First-principles data

Crystal  Space group  Functional  Result
Ca₃ZnO₄  #123  r2SCAN+rVV10 with independent particles and HSE06's gap  Abbe value 32.8
ilmenite-type ZnMnO₃  -  r2SCAN with independent particles and HSE06's gap  Abbe value 13.3; polarization-dependent absorption edge shift 0.08 eV; electronic contribution to the relative permittivity at the independent-particle level 5.91; photovoltaic efficiency limit for an absorber thickness of 30 nm 0.6 %; α(589 nm) 0.00 per μm
Mg₂ZnTe₃  #9  r2SCAN with independent particles and HSE06's gap  Abbe value 9.65; polarization-dependent absorption edge shift 0.02 eV; electronic contribution to the relative permittivity at the independent-particle level 5.79; photovoltaic efficiency limit for an absorber thickness of 500 nm 5.8 %; α(589 nm) 0.00 per μm
CaO₃  #41  r2SCAN with independent particles and HSE06's gap  Abbe value 53.2; polarization-dependent absorption edge shift 0.24 eV; electronic contribution to the relative permittivity at the independent-particle level 2.86; photovoltaic efficiency limit for an absorber thickness of 500 nm 0.0 %; α(589 nm) 0.00 per μm